Calculated properties

crystal; symmetry; system; method; remark; result
clean Pd(111) single-crystal surface; -; ordered monolayer of the thiol C6H6S (R-SH → RS* + ½ H2, R = phenyl), 3.81 molecules per nm², 2 per cell; rev-vdW-DF2; "not checked against measurements; r2SCAN+rVV10's magnetism here may be an artefact"; "reaction energy per molecule (from the uncoated surface and the gas, negative if favourable) -1.88 eV; reaction energy per area (from the uncoated surface and the gas, negative if favourable) -7.2 eV/nm²; work function of the uncoated surface 5.56 eV"
H-Ge(110) surface with each top Ge atom singly terminated; -; etch step (*Ge)(*GeH)2Ge(NH2) + HF(g) → (*Ge)(*GeH)GeF(NH2) + *GeH2 (HF breaking the Ge-Ge chain bond), 1.36 nm² cell; r2SCAN+rVV10; -; "change in the cell's outward dipole (at the transition state, from the surface before the step) -0.11 e Å; Hirshfeld charge of the reacting F atom (at the transition state) -0.26 e; Hirshfeld charge of the reacting H atom (at the transition state) 0.00 e; change in the cell's outward dipole (with the products adsorbed, from the surface before the step) 0.09 e Å"
amorphous gallium-zinc oxide (5:1 Ga:Zn); -; O atom (bonded to 2 Ga and 1 Zn at 1.79 to 2.20 Å), defect-free, quenched sample 3; HSE06 on r2SCAN geometries; "such values missed their lab check; a learned potential made the glass"; quadrupole coupling C_Q of ¹⁷O -5.33 MHz
SiH3SiHSiH3 on MnP-type RhSi(011) (axes b < a < c), Si termination, precovered with 8.8 Cl per nm²; -; 1.58 nm² cell; RPBE//rev-vdW-DF2; "the same calculation in rev-vdW-DF2 missed its lab check on clean surfaces; an adsorbed state may be short-lived"; formation energy (against SiH4(g) and H2(g)) 0.52 eV
the reaction Al(CH3)2ClI* → Al(CH3)2Cl* + I* on Al/Cu-terminated θ-CuAl2(101); -; -; harmonic transition-state theory on r2SCAN+rVV10//rev-vdW-DF2; the same calculation in rev-vdW-DF2 missed its lab check on barriers; "log10 of the forward rate constant in s⁻¹ (200 °C) 9.0; log10 of the forward rate constant in s⁻¹ (300 °C) 9.7; log10 of the forward rate constant in s⁻¹ (400 °C) 10.2; log10 of the backward rate constant in s⁻¹ (300 °C, per site at unit coverages) 3.9"
bare GaN(10-10) surface; -; "N atom (bonded to 2 H and N, and to Ga of the surface; donating an H bond to N; one of 2 alike) of intact adsorbed N2H4, coverage 1.01 per nm²"; PBEsol ΔSCF on r2SCAN+rVV10 geometries; its lab check passed, but had no case like this; "core-level N 1s binding energy (from the vacuum level of the adsorbate-free surface, calibrated to one measured line) 406.43 eV; core-level N 1s binding-energy shift (relative to the substrate's own line) 4.35 eV"
cubic ordered In0.25Al0.75P; P-43m; Ni atom occupying an In lattice site (NiIn), an ordered alloy; r2SCAN; -; "Bader charge of the Ni atom (defect charge 0) 0.48 e; Bader charge of the Ni atom (defect charge -1) 0.47 e; Bader charge of the Ni atom (defect charge -2) 0.30 e"
uncovered (0001) face of ruthenium; -; "band of the skeletal bend at N bonded to two C and two Ru (mixed with the rock of CH3 bonded to N; symmetric Ru-N stretch of N bonded to two C and two Ru; the higher in wavenumber of 2 such; one mode per cell) at the reacting site after the step SiMe3* → SiMe2* + Me* (earlier: SiMe3(NMe2) dissociates at its bond to NMe2), 1.0 nm² cell"; PBEsol; "not checked against measurements; the product may have lower forms"; infrared intensity (per cell, field normal to the surface) 0.1 km/mol
2H-MoSe2 (P63/mmc) with a substitutional Cl_Se density of 6.7×10²⁰ cm⁻³ (2.08% of the Se sublattice); -; bulk layered crystal, periodic array of neutral dopants, at the undoped r2SCAN+rVV10 lattice, site symmetry 3m, no spin-orbit coupling; HSE06 on r2SCAN+rVV10 geometries; "not checked against measurements; another form is close in energy, and other methods may prefer it"; "shift of the valence band edge on doping (aligned at the host's cores) -0.030 eV; spectral weight kept by the valence band edge 99 %; share of the valence band edge on Cl 0.2 %"
a Ga dangling bond (backed by three N) with added H near the interface of Si3N4 on the polar faces of GaN; -; 0.6 Å into the GaN from interface 1, the Ga face, (0001), of GaN against Si3N4; HSE06; "one site in one model; a lower structure may be missing; not checked against measurements"; binding energy (positive if bound) relative to a free H atom (Fermi level at mid-gap of GaN) 2.37 eV
otherwise H-covered 4H-SiC(0001); -; reaction H(g) + Cl* → HCl(g) (abstraction by a radical) at a surface Si atom, a neighbouring Si bears H, 0.98 nm² cell; transition-state theory on HSE06-D3(BJ)//r2SCAN+rVV10; r2SCAN+rVV10 missed its lab check on barriers; "log10 of the rate of crossing the barrier in s⁻¹ (from the gas at 1 Torr, per free site, 1100 °C) 3.4; log10 of the rate of crossing the barrier in s⁻¹ (from the gas at 1 Torr, per free site, 1350 °C) 3.7; log10 of the rate of crossing the barrier in s⁻¹ (from the gas at 1 Torr, per free site, 1600 °C) 4.0"
rhombohedral perovskite lanthanum aluminate; -; Si at an interstitial site (Si_{i}); HSE06; -; "distance from the Si atom to its nearest neighbour, O (charge +4) 1.58 Å; distance from the Si atom to its nearest neighbour, O (charge +2) 1.78 Å; distance from the Si atom to its nearest neighbour, O (charge +1) 1.85 Å; distance from the Si atom to its nearest neighbour, O (charge 0) 1.88 Å"
diffusion of the pair of substitutional S and a vacancy on Si sites in bulk C54 TiSi2; -; -; RPBE; the same calculation in r2SCAN missed its lab check; migration barrier 0.89 eV
bilayer model 2 of a-SiO2 on top of a-InGaZnO4; -; "In atom (bonded to 5 O at 2.06 to 2.23 Å; 3.0 Å from the defect's centre; 0.3 Å into the amorphous InGaZnO4 from the interface) at an O vacancy with added 2 H (charge +4; 0.2 Å into the amorphous SiO2 from the interface) in a stack"; HSE06; "one small model of the interface; atoms move off their sites; the passivant doesn't stay bonded at the defect"; intrinsic-atomic-orbital (IAO) charge of In (ground state) 1.25 e
HfZrO4; Pc; Sc on Hf's site next to Si on Hf's site, polar orthorhombic phase, Hf and Zr in alternate (001) planes, charge -1; r2SCAN; such values missed their lab check; initial-state O 1s binding-energy shift from the perfect crystal (one atom 3.8 Å from the defect's centre) -0.29 eV
ligand elimination from Mo((CH3)3CN)2Cl2* to Mo((CH3)3CN)Cl2* + (CH3)3CN* on the Si-covered (11.4 per nm²) (110) face of molybdenum; -; 1.75 nm² cell; rev-vdW-DF2; "this method missed its lab check on clean surfaces' barriers; the barrier may be too high, as the path starts above the reactants' lowest state; the surface itself rearranges"; energy of the transition state relative to the gas-phase reactant -1.66 eV